When a neutral Rh vacancy defect (site 1 of 4) in tetragonal CuRh₉Ti₂ (P4/mmm) (48-atom cell, from the pure elements) is calculated with r2SCAN, the E_form is 2.0 eV. We ran r²SCAN+D4 on neutral antisite Au on the Sb sublattice in cubic Au₄SrSb (F4̄3m) (24-atom cell, from the pure elements) (remark: doubtful: it includes the strain energy of another functional's geometry) and found that its E_form is -0.2 eV. When a neutral Te vacancy defect in trigonal NiPd₂Te₆ (P3̄1m) (27-atom cell, from the pure elements) is calculated with rev-vdW-DF2 (remark: doubtful: it includes the strain energy of another functional's geometry), the E_form is 1.5 eV. When a neutral N vacancy (site 3 of 7) in HfZr5NbN7 (R3m) (42-atom cell, from the pure elements) is calculated with HSE06 (remark: doubtful: it includes the strain energy of another functional's geometry), the E_form is 2.1 eV. When neutral antisite Nb on the Hf sublattice (11-fold site) in trigonal Sn₂NbHf₆ (P31m) (27-atom cell, from the pure elements) is calculated with r2SCAN, the E_form is 0.8 eV. When a neutral Zr-on-Al antisite (site 1 of 4) in YZr3Al8 (P3m1) (36-atom cell, from the pure elements) is calculated with HSE06 (remark: doubtful: it includes the strain energy of another functional's geometry), the E_form is 1.0 eV. When a neutral O vacancy defect (site 1 of 7) in monoclinic Zn₃CdMg₃O₇ (Cm) (28-atom cell, from the pure elements) is calculated with LDA (remark: doubtful: it includes the strain energy of another functional's geometry), the E_form is 4.4 eV. When a neutral Ba vacancy defect in monoclinic Pt₇SrBa₂B₂ (C2/m) (36-atom cell, from the pure elements) is calculated with BEEF-vdW (remark: doubtful: it includes the strain energy of another functional's geometry), the E_form is 1.7 eV. We ran SevenNet-l3i5 (machine-learned potential) on a neutral Al vacancy defect (site 2 of 2) in tetragonal Al₄Ga₂P₃Sb₃ (P4̄m2) (24-atom cell, from the pure elements) and found that its E_form is 2.2 eV. When a neutral Fe vacancy defect (next to 8 Ni and 4 Pt) in orthorhombic Ni₉Pt₃Fe₄ (Cmmm) (32-atom cell, from the pure elements) is calculated with PET-OMat-S (machine-learned potential), the E_form is 1.3 eV. When neutral H at an interstitial site in trigonal Zn₈Ca₃Sr (P3m1) (36-atom cell, from the pure elements) is calculated with PET-OMat-S (machine-learned potential), the E_form is 0.0 eV. We ran PBEsol on neutral O at an interstitial site in trigonal CdMgSTe (P3m1) (36-atom cell, from the pure elements) and found that its E_form is -1.0 eV. We ran PBEsol on a neutral B self-interstitial in monoclinic Al₂ScB₃N₆ (Cm) (36-atom cell, from the pure elements) (remark: doubtful: a reported test of magnetic order or of stability may not show what is said of it) and found that its E_form is 0.7 eV. We ran PET-MAD-S 1.6 (machine-learned potential) on neutral antisite Au on the As sublattice in rhombohedral AuK₂Cs₃As₂ (R3̄m) (32-atom cell, from the pure elements) and found that its E_form is 1.8 eV. When a neutral Ca vacancy defect in monoclinic Zn₃AuCa (C2/c) (30-atom cell, from the pure elements) is calculated with optB88-vdW (remark: doubtful: it includes the strain energy of another functional's geometry), the E_form is 2.8 eV. When a neutral Au vacancy defect (next to 2 Ag and 6 In) in orthorhombic In₂AgAu₂ (Pmmn) (30-atom cell, from the pure elements) is calculated with BEEF-vdW (remark: doubtful: it includes the strain energy of another functional's geometry), the E_form is 0.3 eV. When a neutral Al vacancy defect (next to 6 Al and 6 Ti) in trigonal Al₂TaTi₃N₂ (P3m1) (32-atom cell, from the pure elements) is calculated with HSE06 (remark: doubtful: it includes the strain energy of another functional's geometry), the E_form is 3.4 eV. We ran PBEsol on a neutral vanadium vacancy defect in tetragonal NiV (P4/nmm) (32-atom cell, Ni-rich) and found that its E_form is 2.5 eV. When neutral Cu at an interstitial site in tetragonal AlRb₃F₆ (I4/m) (30-atom cell, from the pure elements) is calculated with LDA (remark: doubtful: it includes the strain energy of another functional's geometry), the E_form is 4.3 eV. When a neutral In-on-Ti antisite (next to 4 In and 4 Ti) in Ti3In (Fm-3m) (32-atom cell, Ti-rich) is calculated with MACE-MPA-0 (machine-learned potential), the E_form is 0.7 eV. We ran rVV10 on a neutral Ti-on-Te antisite (site 6 of 7) in Zr3TiSeTe7 (P3m1) (36-atom cell, from the pure elements) and found that its E_form is 3.5 eV. We ran r²SCAN+D3(BJ) on neutral antisite Ga on the Al sublattice in orthorhombic Al₂Ga₃InP₆ (C222) (24-atom cell, from the pure elements) and found that its E_form is 0.4 eV. When neutral antisite Au on the Pd sublattice in trigonal In₃Au₃Pd₂ (P31m) (24-atom cell, from the pure elements) is calculated with r2SCAN, the E_form is 1.0 eV. When a neutral Ga vacancy defect (site 1 of 2) in monoclinic AlGa₃B₄N₈ (Cm) (32-atom cell, from the pure elements) is calculated with r²SCAN+rVV10, the E_form is 5.5 eV.